HSE predicts that Be on Al's site next to Y on Al's site in wurtzite AlN [P63mc] (charge 0, spin 1/2, about C1 symmetry, nucleus: Al with 4 N at 1.88 to 1.90 Å, 4.37 Å from the atom with the most spin) (remark: the isotropic part lacks core polarization) has a ²⁷Al Fermi contact coupling A_iso of 15.3 MHz and a ²⁷Al dipolar hyperfine coupling b (A_∥ = a_iso + 2b) of 3.94 MHz.
HSE predicts that Ga on Al's site next to a vacancy of O in θ-Al2O3 [C2/m] (charge -1, spin 1/2, on the Al site with 4 O at a mean 1.77 Å and the O site with 3 Al at a mean 1.79 Å, about C1 symmetry, nucleus: Al with 5 O at 1.89 to 2.05 Å, with the most spin) (remark: the isotropic part lacks core polarization) has a ²⁷Al Fermi contact coupling A_iso of 655 MHz and a ²⁷Al dipolar hyperfine coupling b (A_∥ = a_iso + 2b) of 22.4 MHz.